Computed values

compound & space group & system & method & result \\
\hline
LaNbN₂Cl₂ & R3m, #160 & sheet, 1-layer slab & PBE+D3(BJ) & mean nearest-neighbour distance 2.322 Å; separation of the outermost nuclei along the surface normal 6.362 Å; cell parameter a 3.766 Å \\
ordered Ga₀.₅Al₁.₅O₃ (11-20) & R-3, #148 & 7.3 Å thick film & GGA-PBEsol & mean nearest-neighbour distance 1.811 Å; slab thickness between the outermost nuclei 6.684 Å; shortest interatomic distance 1.703 Å \\
LiAg₂ (0001) & P-3m1, #164 & 13.6 Å thick film & GGA-PBE & mean nearest-neighbour distance 2.751 Å; slab thickness between the outermost nuclei 11.17 Å; shortest interatomic distance 2.746 Å \\
TiW (010) & Cmmm, #65 & 4.5 Å thick film & GGA-PBEsol & mean nearest-neighbour distance 2.601 Å; slab thickness between the outermost nuclei 2.187 Å; shortest interatomic distance 2.510 Å \\
CeAl₃ (111) & Pm-3m, #221 & 9.9 Å thick film & r²SCAN & mean nearest-neighbour distance 2.880 Å; slab thickness between the outermost nuclei 7.614 Å; shortest interatomic distance 2.757 Å \\
Pd₆Ge₂Si (10-10) & P-62m, #189 & 17.4 Å thick film & GGA-PBE & mean nearest-neighbour distance 2.511 Å; slab thickness between the outermost nuclei 15.71 Å; shortest interatomic distance 2.422 Å \\
zinc-blende CdTe (110) & F-43m, #216 & 9.4 Å thick film & GGA-PBE & mean nearest-neighbour distance 2.804 Å; slab thickness between the outermost nuclei 7.468 Å; shortest interatomic distance 2.798 Å \\
InVO₃ (001) & Pnma, #62 & 7.8 Å thick film & GGA-PBEsol & mean nearest-neighbour distance 1.952 Å; slab thickness between the outermost nuclei 7.399 Å; shortest interatomic distance 1.763 Å \\
Mo2AsP & Pmn21 & (100) surface, 8.2 Å film & GGA-PBEsol & mean nearest-neighbour distance 2.409 Å; slab thickness between the outermost nuclei 6.746 Å; shortest interatomic distance 2.314 Å \\
ZrTiN2 & C2/m & (010) surface, 14.0 Å film & GGA-PBEsol & mean nearest-neighbour distance 2.094 Å; slab thickness between the outermost nuclei 12.35 Å; shortest interatomic distance 1.969 Å \\
SbPO₄ (010) & P2₁/m, #11 & 7.3 Å thick film & GGA-PBEsol & mean nearest-neighbour distance 1.647 Å; slab thickness between the outermost nuclei 5.745 Å; shortest interatomic distance 1.530 Å \\
TaNbN (11-20) & P3m1, #156 & 7.8 Å thick film & GGA-PBEsol & mean nearest-neighbour distance 2.084 Å; slab thickness between the outermost nuclei 6.182 Å; shortest interatomic distance 2.010 Å \\
MgTe & - & (10-10) film, thickness ~7 Å, Se replacing the outermost Te atoms & GGA-PBE & mean nearest-neighbour distance 2.825 Å; separation of the outermost nuclei along the surface normal 5.412 Å; d_NN between a substituted site and the rest of the film 2.778 Å \\
YOCl (101) & P4/nmm, #129 & 9.9 Å thick film & LDA & mean nearest-neighbour distance 2.367 Å; slab thickness between the outermost nuclei 11.29 Å; shortest interatomic distance 2.102 Å \\
Cd2AsI & P3m1 & sheet, 2 layers & PBE+D3(BJ) & mean nearest-neighbour distance 2.688 Å; separation of the outermost nuclei along the surface normal 11.73 Å; mean interlayer distance 7.597 Å \\
LaCuGe & P63/mmc & (11-20) surface, 6.4 Å film & GGA-PBEsol & mean nearest-neighbour distance 2.616 Å; slab thickness between the outermost nuclei 4.367 Å; shortest interatomic distance 2.400 Å \\
Bi₂O₂Te (101) & I4/mmm, #139 & 7.6 Å thick film & GGA-PBEsol & mean nearest-neighbour distance 2.362 Å; slab thickness between the outermost nuclei 5.866 Å; shortest interatomic distance 2.164 Å \\
ordered Hf₀.₅Ti₀.₅O₂ (100) & C2/m, #12 & 12.1 Å thick film & GGA-PBEsol & mean nearest-neighbour distance 1.893 Å; slab thickness between the outermost nuclei 10.40 Å; shortest interatomic distance 1.710 Å \\
vacancy-ordered double perovskite Cs₂SnCl₆ (111) & - & 12.4 Å thick film & GGA-PBE & mean nearest-neighbour distance 2.755 Å; slab thickness between the outermost nuclei 9.071 Å; shortest interatomic distance 2.470 Å \\
TiCoSi (10-10) & P-62m, #189 & 5.2 Å thick film & GGA-PBEsol & mean nearest-neighbour distance 2.390 Å; slab thickness between the outermost nuclei 4.240 Å; shortest interatomic distance 2.308 Å \\
CuPt-ordered Ga₀.₅Al₀.₅As (11-20) & - & 10.2 Å thick film & GGA-PBE & mean nearest-neighbour distance 2.472 Å; slab thickness between the outermost nuclei 8.618 Å; shortest interatomic distance 2.445 Å \\
GaAlSb2 & P3m1 & (11-20) surface, 6.6 Å film & GGA-PBE & mean nearest-neighbour distance 2.676 Å; slab thickness between the outermost nuclei 4.882 Å; shortest interatomic distance 2.656 Å \\
NbP (110) & I4₁md, #109 & 5.9 Å thick film & GGA-PBEsol & mean nearest-neighbour distance 2.451 Å; slab thickness between the outermost nuclei 4.766 Å; shortest interatomic distance 2.362 Å \\
6H-CdI₂ & P-3m1, #164 & sheet, 1-layer slab & PBE+D3(BJ) & mean nearest-neighbour distance 3.003 Å; separation of the outermost nuclei along the surface normal 3.477 Å; cell parameter a 4.241 Å \\
CsI₃ (001) & Pnma, #62 & 15.7 Å thick film & GGA-PBE & mean nearest-neighbour distance 3.191 Å; slab thickness between the outermost nuclei 15.53 Å; shortest interatomic distance 2.852 Å \\
NiAl & - & (110) film, thickness ~8 Å, Si replacing the outermost Al atoms & GGA-PBEsol & mean nearest-neighbour distance 2.410 Å; separation of the outermost nuclei along the surface normal 5.953 Å; d_NN between a substituted site and the rest of the film 2.382 Å \\
Ta2WN3 & P-62m & (10-10) surface, 13.4 Å film & GGA-PBEsol & mean nearest-neighbour distance 2.023 Å; slab thickness between the outermost nuclei 12.37 Å; shortest interatomic distance 1.937 Å \\
NbWO₄ (100) & Cmmm, #65 & 3.5 Å thick film & r²SCAN & mean nearest-neighbour distance 1.942 Å; slab thickness between the outermost nuclei 2.635 Å; shortest interatomic distance 1.912 Å \\
Mg₂LaTaO₆ (11-20) & R-3, #148 & 8.4 Å thick film & GGA-PBEsol & mean nearest-neighbour distance 2.008 Å; slab thickness between the outermost nuclei 6.985 Å; shortest interatomic distance 1.866 Å \\
ordered Ta₀.₅Nb₀.₅N (11-20) & P-6m2, #187 & 8.9 Å thick film & GGA-PBEsol & mean nearest-neighbour distance 2.102 Å; slab thickness between the outermost nuclei 7.341 Å; shortest interatomic distance 2.001 Å \\
ordered In₀.₅Al₀.₅Sb (11-20) & R3m, #160 & 9.1 Å thick film & GGA-PBE & mean nearest-neighbour distance 2.732 Å; slab thickness between the outermost nuclei 7.738 Å; shortest interatomic distance 2.682 Å \\
CdHfAs₂O₈ (100) & I-4m2, #119 & 6.9 Å thick film & GGA-PBEsol & mean nearest-neighbour distance 1.792 Å; slab thickness between the outermost nuclei 6.113 Å; shortest interatomic distance 1.665 Å \\